DFT results

Y2Ni4AuAs3 in P-4m2, neutral Y-on-Ni antisite (site 1 of 3), 30-atom cell by LDA → DOS within ~0.4 eV of EF 0.510 states/eV per atom